First-principles data

crystal, symmetry, case, method, remark, result
clean InAs(001)-β2(2×4), -, "reaction AsH2C(CH3)3(g) → AsHC(CH3)3* + H* (dissociative adsorption; AsHC(CH3)3 goes to the In atom and H to the As atom) at a threefold atom at the trench's edge and the dimer atom that it bears (bare In and bare As), 2.96 nm² cell", rev-vdW-DF2//r2SCAN+rVV10, not checked against measurements, ΔE_ads before reaction (negative if bound) -0.82 eV; reaction energy relative to the separated reactants -0.72 eV
Zn(C2H5)2 adsorbed on Mo(110) precovered with 10.7 O per nm², -, 1.12 nm² cell, rev-vdW-DF2, an adsorbed state may be short-lived; the layer has a lower arrangement that the search missed, sum of net atomic Bader charges over the adsorbate 0.06 e; work-function difference between the surface with and without the adsorbate -0.65 eV; upper end of the adsorbate's harmonic vibrational spectrum 3026 cm-1
Ge-on-Ga substitutional defect near the amorphous Al2O3/amorphous InGa3Zn2O8 heterointerface, -, "layer: amorphous InGa3Zn2O8, distance from interface 1: 0.6 Å, bonded atoms: 4 O", HSE, one site in one model; one charge is only metastable; the glass itself may hold the carrier; this method missed its lab check; includes rebonding, "energy of the vertical -1 → 0 charge transition level measured from the valence band edge of amorphous InGa3Zn2O8 1.01 eV; ionic relaxation energy in charge state 0 after a vertical transition from charge state -1 1.86 eV; total mass-weighted displacement, 0/-1 10.3 amu^½ Å"
amorphous indium gallium zinc oxide (In:Ga:Zn = 3:1:2 in atomic ratio) with interstitial oxygen, -, "charge 0, as a peroxide ion, with O bonded to Zn at 1.93 Å, In at 2.44 Å, and O bonded to In at 2.27 Å, In at 2.31 Å, In at 2.32 Å", r²SCAN, a learned potential made the glass, bond distance R_O–O 1.477 Å; highest harmonic vibrational frequency of the defect atoms (host fixed) 876 cm-1; avg. Bader charge per atom of that O -0.71 e
"clean Si(001)-2×1, with its top layer of P", -, "neutral Sb atom on Si's site, 2.36 nm² cell", r2SCAN+rVV10, a carrier lies partly on the slab's underside, mean length of the Sb atom's bonds to the host (in the second atomic layer) 2.67 Å; mean length of the Sb atom's bonds to the host (in the third atomic layer (between the dimer rows)) 2.62 Å; mean length of the Sb atom's bonds to the host (in the fourth atomic layer (under a dimer row)) 2.52 Å
amorphous In-Ga-O with In:Ga = 2:1, -, "O atom (bonded to 4 In; 3.81 Å from the defect) at an O vacancy (charge 0; the missing O was bonded to 2 In and 1 Ga; nearest metals Ga at 1.6 Å, In at 2.0 Å, In at 2.6 Å, In at 3.1 Å and In at 3.4 Å)", LAK on r2SCAN geometries, such values missed their lab check; a learned potential made the glass, ¹⁷O quadrupole coupling constant (C_Q) -2.66 MHz
TiAl3, I4/mmm, "D022 structure, in shear on (001) along [110], other stresses relaxed", r²SCAN, past the first instability in r2SCAN, "lowest phonon frequency on a small supercell's q-grid at shear strain γ = 21% (zone-center acoustic modes omitted, negative for an unstable mode) -0.89 THz"
a Ge vacancy with added 3 H near the interface of pseudomorphic Si0.5Ge0.5 on Si(001), -, 3.5 Å into the Si0.5Ge0.5 from interface 1, HSE, one site in one model; one charge is only metastable; this method missed its lab check, "ε(+1/0) − E_VBM, Si0.5Ge0.5 -0.16 eV"
diamond cubic silicon, -, "defect pair of Au on a lattice site and interstitial vanadium, charge +2, spin 1, about C2v symmetry, nucleus: Au with 4 Si at 2.42 to 2.48 Å and 1 V at 2.75 Å, part of the defect, 2.75 Å from the atom with the most spin", HSE, transition-metal guests' couplings missed their lab check, ¹⁹⁷Au Fermi contact term a_iso 6.25 MHz; ¹⁹⁷Au anisotropic hyperfine coupling b (A_∥ = a + 2b) -5.09 MHz
wet-etch step cleaving the Ge-H bond of Ge(GeH3)3-H (Ge cluster model) with OH⁻ and N(CH3)4⁺ in water, -, "direct reaction with 1 molar preassociated etchant, no adduct formed, 3 added explicit waters, not the lowest path identified", ωB97M-V/SMD//B3LYP-D4, this method missed its lab check; ωB97M-V's barriers for Ge and SiGe are far above those from measured etch rates, Gibbs free energy of activation ΔG‡ at 25 °C for the greatest climb from the reactants or any previously reached minimum 123.2 kJ/mol
polar orthorhombic (Pca21) ZrO2 with Mg on 6.25% of the cation sites and Nb on 12.5% of the cation sites, -, "zero stress, one Zr26Nb4Mg2O64 special quasirandom structure (SQS)", DFT-LDA, not checked against measurements, polycrystalline bulk modulus in the Hill approximation 209 GPa; polycrystalline shear modulus in the Hill approximation 103 GPa
low-density SiO2 glass, -, "reaction Si-O + H2 → Si-H + H-O of one molecule with one Si-O bond, one typical bond, r = 1.62 Å, θ(Si–O–Si) = 129°, nearest neighbors of attacked Si: 4 O, of leaving O: 2 Si", PBE0-D3(BJ) on r2SCAN+rVV10 geometries, the same calculation in r2SCAN+rVV10 missed its lab check on reaction energies; the glass is a bond-switching model, "net reaction energy E_rxn (reference: molecule in vacuum and empty glass matrix, negative values favorable) 1.53 eV"
non-crystalline In–Ga–Zn oxide with [In]:[Ga]:[Zn] = 2:3:1, -, "O atom (bonded to 1 In and 2 Ga; 2.69 Å from the defect) at interstitial H (charge -1; as H on metal; nearest metals Ga at 1.6 Å, In at 1.9 Å, Ga at 2.9 Å, In at 3.3 Å and Ga at 3.4 Å)", LAK on r2SCAN geometries, such values missed their lab check; a learned potential made the glass; usually not the lowest form at this charge; includes a lasting rearrangement of the glass, ¹⁷O quadrupole coupling constant (C_Q) 5.14 MHz
"fluorinated anatase TiO2(101), with 5.2 terminal F and 5.2 bridging F per nm²", -, "recoil ejection of F from the surface, outermost F atom with 1 F-Ti bond to the surface, recoil along the outward surface normal, 1.16 nm² cell, 0 K", r²SCAN, not checked against measurements, energy to remove a neutral F atom to infinity without relaxation 5.56 eV
NH3 on Rh(111) with 1.9 preadsorbed MeCp ligands per nm², -, supercell area of 1.57 nm², r2SCAN+rVV10//rev-vdW-DF2, the same calculation in rev-vdW-DF2 missed its lab check on clean surfaces; the slab's lower magnetic state isn't used; the clean surface's cell may differ in width, change in adsorption energy relative to the clean surface (positive = weaker binding) 0.29 eV
zirconium disilicide, Cmcm, "C49, cell axes c < a < b, shear loading in the (010)[001] system with the other stress components held at zero", r²SCAN, -, strain perpendicular to the slip plane at a shear strain of 1.4% 0.0 %; strain perpendicular to the slip plane at a shear strain of 3.5% 0.1 %; strain perpendicular to the slip plane at a shear strain of 7% 0.4 %; strain perpendicular to the slip plane at a shear strain of 10.5% 1.0 %; strain perpendicular to the slip plane at a shear strain of 14% 1.8 %; strain perpendicular to the slip plane at a shear strain of 15.8% 2.3 %
transition state of the gas-phase silylation Ni(dmap)2 + SiH2Cl2 → Ni(SiHCl2)(dmap) + Hdmap, -, "triplet path, step 2 of 2; Hdmap: 1-dimethylamino-2-propanol, dmap: 1-dimethylamino-2-propoxide", ωB97X-D3(BJ), -, H-O bond distance (bond that forms during the reaction) 1.01 Å; bond order (Mayer) of the H–O bond formed on going from reactants to products 0.77
"SiHCl3 adsorbed on the Mo-precovered (19.4 nm⁻²), Si-terminated (112) surface of tetragonal MoSi2", -, supercell area of 1.24 nm², rev-vdW-DF2, this method missed its lab check on clean surfaces; an adsorbed state may be short-lived; it may split as it lands, ΔE_ads (negative for stable adsorption) -1.16 eV
monoclinic gallium oxide, -, "defect pair of a substitutional Ca impurity at the Ga site and an O monovacancy (Ca_{Ga}–V_{O}), charge 0, spin 1/2, on the O site with 3 Ga at a mean 1.91 Å and the Ga site with 6 O at a mean 2.00 Å, about C1 symmetry, nucleus: O with 3 Ga at 1.83 to 1.95 Å, 1.83 Å from the atom with the most spin", HSE, this charge is never the stable one, p-orbital spin population in the atom's PAW sphere 0.051 electrons
the gas-phase protolysis ZrF4 + H2O2 → Zr(OOH)F3 + HF, -, -, collision-limit rate theory on PBE0-D3(BJ)//ωB97X-D3(BJ), "the same calculation in ωB97M-V missed its lab check on rates; no saddle was found, and the real rate may be far lower", decadic logarithm of an upper limit on the reaction rate constant in cm³ per molecule per second at 100 °C in the high-pressure limit -13.6; decadic logarithm of an upper limit on the reaction rate constant in cm³ per molecule per second at 200 °C in the high-pressure limit -12.7; decadic logarithm of an upper limit on the reaction rate constant in cm³ per molecule per second at 300 °C in the high-pressure limit -12.1; decadic logarithm of an upper limit on the reaction rate constant in cm³ per molecule per second at 400 °C in the high-pressure limit -11.6
elementary step Ru(C2H4)Cl(CO)3* → RuCl(CO)3* + C2H4* on RuAl(110) with mixed Al/Ru termination, -, -, rev-vdW-DF2, this method puts whole depositions too far uphill; a ligand is bound by another atom than usual, ΔE_rxn (species adsorbed separately) -0.31 eV
oxygen vacancy with 2 incorporated fluorine atoms near the interface of amorphous La2O3 on amorphous SiO2, -, "z = 1.8 Å into amorphous La2O3, with z = 0 at interface 1", HSE, one site in one model; includes a wider rearrangement of the stack; involves a charge at which the stack's own anions bond to each other; this method missed its lab check, thermodynamic transition level ε(+2/0) relative to the valence band maximum of amorphous La2O3 1.66 eV
amorphous Ga-Zn-O with Ga:Zn = 1:5, -, "Zn atom (bonded to 4 O at 1.89 to 2.04 Å), melt-quench model no. 3, without defects", HSE06 on r2SCAN geometries, such values missed their lab check; a learned potential made the glass, C_Q(⁶⁷Zn) -22.0 MHz
Al8SbAs7, F-43m, "interstitial H (H_{i}), ordered alloy", r2SCAN with HSE06 band edges, a lower state may be missing, most positive thermodynamically stable charge state 1 e; lowest stable defect charge state -1 e
bare MgO(100), -, "ordered monolayer of the amine C6H7N (R-NH2 → RNH2*, R = phenyl), 4.55 molecules per nm², 2 per cell", r2SCAN+rVV10 on rev-vdW-DF2 geometries, this kind of calculation missed its lab check; such changes were mostly too negative; not every molecule is bonded to the surface, "work function shift ΔΦ on coating (vacuum-level step, excluding band bending) -0.46 eV"
the reaction Si3H8* → SiH3SiHSiH3* + H* on Si-terminated NbSi2(10-12) precovered with 13.7 Si per nm², -, 1.53 nm² cell, RPBE//rev-vdW-DF2, the layer has a lower arrangement that the search missed, reverse activation barrier from the separately adsorbed products 1.70 eV; TS energy vs. gas-phase reactant 1.08 eV
the gas-phase abstraction TiCpCl3 + GeH3 → TiCpCl2 + GeH3Cl, -, -, ωB97X-D3(BJ), -, S(TS) − S(separated reactants) at 298 K and 1 bar on the doublet spin surface -156.3 J/(mol K); ZPE contribution to ΔH‡ relative to the separated reactants on the doublet surface 2.4 kJ/mol
gaseous MnCp(CO)2(PF3), -, name: dicarbonyl(cyclopentadienyl)(trifluorophosphine)manganese, binary-encounter-Bethe (BEB) theory on Hartree-Fock orbitals with an ωB97M-V threshold, not checked against measurements; its ionization threshold is unsure, peak electron-impact total ionization cross section (TICS) 23.3 Å²; electron energy at the peak of the ionisation cross section 95 eV
"vacancy-compensated Mg-doped Pca2₁ Hf0.75Zr0.25O2, Mg on 3.12% of cation sites and vacancies on 1.56% of O sites", -, "zero external stress, one special quasi-random Hf23Zr8MgO63 cell, domain-wall-free switching with interchange of the spacer and polar layers", GGA-PBEsol, not checked against measurements; another path to the same state is lower, ferroelectric switching barrier 98.3 meV per formula unit
"hydroxylated monoclinic HfO2(-111) surface (2.3 terminal OH/nm², 2.3 bridging OH/nm²)", -, "surface Hf atom (bonded to 6 O, and to O of the adsorbate; 1.5 Å below the adsorbate-free surface's top heavy atom; one of 2 alike) beside intact adsorbed Hf(OiPr)4, surface coverage 0.57 nm⁻²", r2SCAN+rVV10, -, minimum Hf–O bond length 2.02 Å; length of the longest hafnium–oxygen bond 2.25 Å; Hf–O bond length to the adsorbate 2.14 Å
ZB gallium arsenide, -, "interstitial Ti (Ti_{i}), charge +2, spin 1, about C3v symmetry, nucleus: Ti with 4 Ga at 2.66 to 2.71 Å and 6 As at 2.79 to 2.87 Å, part of the defect and with the most spin", HSE, "transition-metal guests' couplings missed their lab check; much of the isotropic part may be the PAW potential's error; the orbital term is left out, and may be large", isotropic hyperfine parameter a for ⁴⁷Ti 26.0 MHz
amorphous In-Zn oxide (In:Zn = 1:2), -, "O atom (bonded to 2 In and 2 Zn at 1.96 to 2.34 Å), defect-free, quenched sample 7", r²SCAN, such values missed their lab check; a learned potential made the glass, ¹⁷O quadrupole coupling constant (C_Q) -1.23 MHz; electric field gradient asymmetry parameter 0.44